{"formula": "SnSi2Ge3", "sg": "P3m1", "case": "neutral point defect V(Sn) (site 1 of 2), 36-atom cell, from the pure elements", "xc": "DFT (PBEsol)", "remark": "doubtful: it includes the strain energy of another functional's geometry", "defect formation enthalpy ΔHf [eV]": 1.94}
{"formula": "(010) TiHf2C3 surface", "sg": "Cmmm", "case": "20.3 Å film", "xc": "DFT (PBE)", "electronic density of states near the Fermi level (within about 0.2 eV) [states/eV per atom]": 0.128}
{"formula": "MoSi2-type Au2Al", "sg": "I4/mmm", "case": "(001) surface, 8.7 Å film", "xc": "DFT (PBEsol)", "surface energy γ [J/m2]": 1.47}
{"formula": "Ga3AlN2P2", "sg": "Cm", "xc": "DFT (PBEsol)", "heat of formation [eV per atom]": -0.41}
{"formula": "(11-20) O3-CoNaO2 surface", "case": "8.8 Å film", "xc": "PET-OMAD-S (machine-learned potential)", "surface energy γ [J/m2]": 1.77}
{"formula": "ordered Mg0.25Cd0.5Zn0.25Te0.5Se0.5", "sg": "P1", "xc": "DFT (PBEsol)", "calculated energy band gap [eV]": 1.04}
{"formula": "MgCd4ZnSe6", "sg": "Pm", "xc": "HSE06@PBE", "calculated maximum gap around the Fermi energy [eV]": 1.843, "calculated energy gap between occupied and unoccupied states [eV]": 1.843}
{"formula": "SnHfSe2Te2", "sg": "Pm", "case": "neutral point defect V(Se) (next to 1 Hf and 2 Sn), 24-atom cell", "xc": "rev-vdW-DF2", "electronic density of states near the Fermi level (within about 0.4 eV) [states/eV per atom]": 0.303}
{"formula": "AlIn2N3", "sg": "P3m1", "xc": "r2SCAN meta-GGA", "calculated maximum gap around the Fermi energy [eV]": 0.532, "calculated energy gap between occupied and unoccupied states [eV]": 0.532}
{"formula": "ordered ZrS1.5Se0.5", "sg": "P3m1", "case": "neutral point defect Se(S) (site 2 of 3), 24-atom cell, from the pure elements", "xc": "r2SCAN meta-GGA", "remark": "doubtful: it includes the strain energy of another functional's geometry", "defect formation enthalpy ΔHf [eV]": 0.32}
{"formula": "Ta2O5", "sg": "Pmmn", "case": "Mo substituting for Ta, 12.5% Mo", "xc": "DFT (PBE)", "cell length a [Å]": 3.882, "cell length b [Å]": 13.04, "cell parameter along the c axis [Å]": 3.912, "⟨d⟩ from the doped site to its 6 NNs [Å]": 1.984, "relative change in volume per atom [%]": -0.215}
{"formula": "ordered Sn0.5Ge0.5O2", "sg": "Cmmm", "case": "neutral point defect Ge(Sn), 24-atom cell, from the pure elements", "xc": "PET-OMat-S (machine-learned potential)", "defect formation enthalpy ΔHf [eV]": 0.20}